Simulation summary

According to HSE06 hybrid DFT, TcMoTaHf₃Ba₆O₁₈ (space group #186) has a calculated least direct gap of 2.28 eV. According to HSE06 hybrid DFT, TaCs₉As₈I₆ (space group #75) has a calculated least direct gap of 2.92 eV and a calculated band gap with spin-orbit coupling of 2.78 eV.